Computed values

rev-vdW-DF2 run on CH2C adsorbed on Ru(10-11) finished: net atoms-in-molecules (AIM) charge of the adsorbate = -0.61 e, work function change upon adsorption at one adsorbate per 0.93 nm² = -0.26 eV, highest adsorbate normal-mode frequency (harmonic approximation) = 3034 1/cm
LDA run on Sc-doped wurtzite AlN with Sc on 41.7% of cation sites, filling adjacent (0001) planes one after another, stress-free, Al28Sc20N48 cell, single domain finished: elastic constant C11 = 294 GPa, elastic constant C12 = 133 GPa, elastic constant C13 = 139 GPa, elastic constant C33 = 222 GPa, elastic constant C44 = 73 GPa
rev-vdW-DF2 on r2SCAN+rVV10 geometries run on amorphous SiO2, one CO molecule, at one cell's bottleneck, in a ring of 7 Si and 7 O atoms, centred 2.09 Å from the nearest atom of the undisturbed glass, closest contact C to O 2.57 Å (remark: not checked against measurements; a learned potential made the glass) finished: percolation barrier for permeation through the glass, measured from the free gas = 0.83 eV, diffusion activation energy ED (maximum along the most favourable pathway through the glass, measured from the most stable site) = 1.08 eV
r²SCAN run on cubic BN (boron nitride) [#216], interstitial P (Pᵢ) (remark: the guest may have taken a host atom's site) finished: net atomic charge of P from Bader analysis, defect charge state +3 = 3.20 e, net atomic charge of P from Bader analysis, defect charge state +1 = 2.42 e
r2SCAN on HSE06 geometries run on diamond cubic silicon [#227], H-Ag pair (Hᵢ–Ag_Si), charge -1, spin 1/2, about Cs symmetry, nucleus: Si with 4 Si at 2.36 to 2.37 Å, 3.84 Å from the atom with the most spin, mean of 2 alike (remark: not fully relaxed; the isotropic part lacks core polarization) finished: isotropic hyperfine interaction with the ²⁹Si nucleus = -32.2 MHz, axial component b of the ²⁹Si hyperfine tensor (A∥ = a + 2b) = -4.19 MHz
HSE06 run on Si dangling bond (backed by two Si and one O) with B in place of the Si near the interface of HfO2 on Si(001), 0.5 Å into the Si from interface 1, the upper (001) face of Si against HfO2 (remark: one site in one model; not checked against measurements) finished: passivation reaction energy (negative if exothermic) exchanging atoms with α-rhombohedral B and Si (Fermi level at mid-gap of Si) = -0.06 eV
ωB97M-V//ωB97X-D3(BJ) run on the gas-phase dissociative electron attachment e⁻ + InMeBr → InBr⁻ + CH3 (remark: not checked against measurements) finished: 0 K thermochemical threshold energy = 0.10 eV
RPBE//rev-vdW-DF2 run on CH3CHC adsorbed on Si-terminated PtSi(011) (axes b < a < c) (remark: the same calculation in rev-vdW-DF2 missed its lab check; the surface itself rearranges) finished: formation energy w.r.t. CH₄(g) + H₂(g) = 4.02 eV
PBEsol ΔSCF on r2SCAN+rVV10 geometries run on clean (010) face of orthorhombic NiSi (Pnma, shortest axis b), O atom (bonded to C; one of 4 alike) of intact adsorbed Mo(CO)6, coverage 0.89 per nm² (remark: not checked against measurements; the thin slab distorts; the surface is metastable, as it has a lower form; at best metastable, as a reacted form is lower; a bond of the surface opens) finished: shift in oxygen 1s binding energy, referred to the vacuum level by adding the adsorbate-free surface's work function, from that of oxygen bonded to carbon in molybdenum hexacarbonyl vapor = -2.33 eV
HSE06 run on free-standing 2H-MoTe₂ monolayer with Te at the Mo site (remark: the spin is unsure; such sites, shapes and spins missed their lab check) finished: total spin magnetisation (q = +1) = 3 μB, total spin magnetisation (q = 0) = 2 μB
B2GP-PLYP-D3(BJ)//ωB97X-D3(BJ) run on gaseous MoCl(CO)2⁺, triplet, cation of: dicarbonylchloromolybdenum (remark: a ground state's spin is unsure) finished: electronic energy difference E(quintet) − E(triplet) = 0.24 eV
HISS run on diamond-cubic Ge [Fd-3m], Bi on Ge's site next to a vacancy of Ge, net spin 2 μB at charge -1 and 1 μB at charge -2 (remark: the spin is unsure) finished: mass-weighted displacement ΔQ between charge states -1 and -2 = 2.40 amu^½ Å, maximum atomic displacement between charge states -1 and -2 = 0.12 angstrom
optB88-vdW//rev-vdW-DF2 run on the reaction Ta(CH3O)(NH3)* → Ta(CH3OH)(NH2)* on N-terminated ε-TaN(10-11) (remark: the same calculation in rev-vdW-DF2 missed its lab check) finished: activation barrier relative to the adsorbed reactant = 1.21 eV
binary-encounter-Bethe (BEB) theory on Hartree-Fock orbitals with an ωB97M-V threshold run on gaseous GaI2, name: gallium diiodide (remark: not checked against measurements) finished: total electron ionization (EI) cross-section maximum = 13.5 Å², electron energy at the ionization cross section maximum = 55 eV
r2SCAN + Boltzmann transport with a constant mean free path run on cubic ReAl₁₂ [#204], r2SCAN structure (remark: not checked against measurements) finished: three-axis average of the transverse orbital MR at a field-mean free path product of 100 T nm = 2.6 %, three-axis average of the transverse orbital MR at a field-mean free path product of 1000 T nm = 39 %, longitudinal orbital magnetoresistance Δρ/ρ at Bℓ = 100 T nm, averaged over three axes = 1.5 %, longitudinal orbital magnetoresistance Δρ/ρ at Bℓ = 1000 T nm, averaged over three axes = 31 %
LAK on r2SCAN geometries run on amorphous InGaZnO₄ generated with a cooling rate of 270 K/ps, O atom (bonded to 3 In; to 3 In and 1 Zn without the defect; 1.86 Å from the defect) at an O vacancy holding two H (charge +2; as one H on metal and a hydroxyl; the missing O was bonded to 1 In, 1 Ga and 2 Zn; nearest metals Ga at 1.8 Å, Zn at 2.1 Å, In at 2.3 Å, Zn at 2.5 Å and Zn at 3.3 Å) (remark: such values missed their lab check; a learned potential made the glass) finished: oxygen-17 quadrupolar coupling C_Q = 3.89 MHz